Simulation summary

Formula  Symmetry  Functional  Result  measured
Hf2FeAl  P4/mmm  r2SCAN  worst-axis ρ0λ 35.1 ×10⁻¹⁶ Ω m²  -
rutile-type MnF2  -  r2SCAN+U  largest sphere-integrated spin magnetisation 4.26 μ_B; average spin splitting within 1 eV below the valence band maximum 0.058 eV; mean spin-splitting energy over the first 1 eV of the unoccupied bands 0.016 eV; stabilization energy of the best altermagnetic state over the best competing magnetic state 5.2 meV per magnetic atom  ordered moment 5 μB (rutile, for Mn)
K2LiZnF6  Fm-3m  r2SCAN  bare plasma frequency ωpl 1.04 eV; root mean square (RMS) electron velocity on the Fermi surface 1.03 ×10⁵ m/s; product of resistivity and mean free path 51.8 ×10⁻¹⁶ Ω m²; transport spin polarization -100 %  -
B19 AuCd  Pmma  r2SCAN  absorption cross section per unit volume of a small sphere in water from 400 to 700 nm 11 μm²/μm³; absorption cross section per unit volume of a small sphere in water from 700 to 1350 nm 2.2 μm²/μm³  -